First-principles data

PBEsol on HSE06 geometries gives the N_O-Sb_Sn associate in tetragonal rutile SnO₂ (charge +1, spin 1/2, about Cs symmetry, nucleus: Sn with 6 O at 2.05 to 2.09 Å, 4.71 Å from the atom with the most spin) (remark: the isotropic part lacks core polarization) a ¹¹⁹Sn isotropic hyperfine parameter of 26.6 MHz and an anisotropic ¹¹⁹Sn hyperfine coupling constant b (A∥ = a + 2b) of 0.65 MHz.
DFT (r2SCAN) predicts that an additional Cl atom in a-Ru₇₀Ta₃₀ (in one cell, at the highest saddle of the easiest endless path, with nearby atoms Ru 2.22, Ta 2.30, Ta 2.42, Ru 2.44, Ru 2.61, Ta 2.77, Ta 2.79 Å away, without zero-point energy) (remark: not checked against measurements; for H in metallic glasses such barriers are mostly above the measured ones; a learned potential made the glass) has a permeation activation energy E_P per atom with respect to Cl₂ gas of 3.13 eV.
DLPNO-CCSD(T)/CBS//B3LYP-D4 plus ωB97M-V/SMD solvation gives the aqueous oxidation of the Si-Si bond of SiF3-SiH2BH3⁻ (a cluster model of boron-doped silicon) by HO2⁻ (3 additional explicit water molecules, 1 M etchant, stepwise oxidation) (remark: this method missed its lab check; no saddle was found, so a constrained structure stands in for it; continuum solvation is poor at so high a charge) an activation free energy from the separated reactants to the first transition state (Si–O bond formation) at 25 °C of 28.6 kJ mol⁻¹.
ωB97M-V/SMD//B3LYP-D4 gives the second transition state in the aqueous cleavage of the Si-N bond of Si(NH2)2-NH in the ring Si(NH2)2NH(SiH2NH)3 (a cluster model of silicon nitride) by OH⁻ (3 further explicit waters, etchant at 1 mol/L, associative path; at this point: Si-N breaks and H transfer) a Si–N(leaving group) Wiberg bond index of 0.44, an IAO partial charge of the central Si of 1.70 e and an IAO charge on the leaving N of -1.04 e.
ωB97X-D3(BJ) gives the transition state of the gas-phase abstraction Ru(CH2CHCHCH2)(PhEt) + NH2 → Ru(cyclo[C(CHCH3)CHCHCHCHCH])(CH2CHCHCH2) + NH3 (doublet path; PhEt: ethylbenzene) an imaginary-mode wavenumber (magnitude) of 1817 1/cm, a total Hirshfeld charge of the reactant 1 fragment of 0.08 e and a total spin population on the atoms of the first reactant of 0.45.
HSE06-D3(BJ)//r2SCAN+rVV10 predicts that the reaction Y* + 3 F* + 3 H(Me2amd)(g) → Y vacancy + Y(Me2amd)3(g) + 3 HF(g) (Me2amd = N,N'-dimethylacetamidinate) at a top Y atom (originally bonded to 8 F) on YF₃ (010) (periodic surface cell, 1.66 nm² in area) (remark: r2SCAN+rVV10 missed its lab check on which materials etch) has an overall reaction energy per removed atom of 6.84 eV.
binary-encounter-Bethe (BEB) theory on Hartree-Fock orbitals with an ωB97M-V threshold predicts that gaseous [InI3]2 (name: indium triiodide dimer) (remark: this method missed its lab check) has a peak value of the total electron ionisation cross-section Q_ion of 35.7 Å².
r2SCAN+rVV10//rev-vdW-DF2 predicts that I loss from adsorbed AlI₃ to give AlI₂* and I* on Al/Ir-terminated IrAl(110) with 3.9 atoms/nm² of predeposited Al (slab area 1.02 × 10⁻¹⁴ cm² per cell) (remark: the same calculation in rev-vdW-DF2 missed its lab check on clean surfaces' barriers) has an apparent activation barrier, referenced to the gas-phase reactant of -2.68 eV and a coverage-induced shift of the transition-state energy from its clean-surface value, both relative to the gas phase of 0.91 eV.
ωB97M-V/SMD//B3LYP-D4 predicts that aqueous Si-O scission with H₂O₂ as the etching species (no O-O cleavage, SiF₃-OSi(OH)₃ cluster for SiO₂) (associative attack at 1 molar etchant, with 3 more water molecules included explicitly) (remark: this method missed its lab check; the change with temperature is unreliable) has a largest free energy barrier at 80 °C measured from the reactants or any preceding minimum of 69.2 kJ mol⁻¹ and a log10 of the Eyring rate constant per bond (s⁻¹) at 80 °C and 1 M etchant of 2.6.
DFT-PBEsol gives the band of the antisymmetric Si-C stretch of CH3 bonded to Si (mixed with the rock of CH3 bonded to Si; 5 modes per cell) on amorphous SiO₂ with surface trimethylsilyloxy (2.1 nm⁻²) and OH (2.1 nm⁻²) species (computational cell 1.5 nm² in area) (remark: one small patch, and a learned potential made the glass) an average interatomic distance in the bonds that stretch of 1.864 Å.
hybrid DFT (HSE06) gives a vanadium dopant on a Zr site in monoclinic ZrO₂ (space group P2₁/c, No. 14) (charge +2, spin 1/2, about C1 symmetry, nucleus: Zr with 7 O at 2.03 to 2.23 Å, 2.22 Å from the atom with the most spin) (remark: hardly checked against measurements for such a metal; a lower, rearranged state exists; the isotropic part is numerically unsure by about 3 MHz; the isotropic part lacks core polarization) a smallest-magnitude principal value of the ⁹¹Zr hyperfine tensor of 8.89 MHz, an A(⁹¹Zr) principal value (middle in magnitude) of 9.87 MHz and a largest-magnitude principal value of the ⁹¹Zr hyperfine tensor of 10.8 MHz.
r2SCAN+rVV10 predicts that the reaction O-H* + SiI4 → O-SiI3* + HI (first ligand exchange) on hydroxylated m-HfO₂(-111) with 2.3 terminal and 2.3 bridging OH per nm² (simulation box cross-sectional area: 1.31 nm2) (remark: the reference surface relaxed to a lower form; the surface rearranged as it relaxed) has a vacuum-aligned highest occupied eigenvalue of the initial slab of -6.82 eV, an E_LUMO − E_vac of the slab before reaction of -2.02 eV, a vacuum-referenced highest occupied level of the reacted slab once any volatile product has desorbed of -6.84 eV and a vacuum-aligned lowest empty level of the slab after reaction and purge of any gaseous product of -2.99 eV.